DFT results

[r²SCAN+rVV10] W(110) with adsorbed C2H4 and no other surface species or termination layer, coverage 0.88 per nm², intact: minimum C-W distance between adsorbate C and surface W = 2.17 Å, minimum H-W distance between adsorbate H and surface W = 2.00 Å, largest C-C bond length change upon adsorption = 0.189 Å, largest C-H bond length change upon adsorption = 0.075 Å